## reaction Ru(acac)2(CO)2(g) + 6 H2O(g) → Ru(s) + 12 CO(g) + 13 H2(g), acac: acetylacetonate
ωB97M(2) with measured sublimation enthalpies results
remark: the same calculation in ωB97M-V missed its lab check
reaction enthalpy at 298 K: 13.10 eV

## reaction IrCp(CO)2(g) + 11/8 O2(g) → Ir(s) + 3/4 CpH(g) + 5/4 CO2(g) + 2 CO(g) + 1/4 H2O(g)
ωB97M(2) with measured sublimation enthalpies results
remark: the same calculation in ωB97M-V missed its lab check
reaction enthalpy at 298 K: -4.41 eV